{"compound": "Ga-Al-Bi compound GaAlBi₂", "space_group": "#115", "method": "optB88-vdW", "volume [Å³ per atom]": 33.7}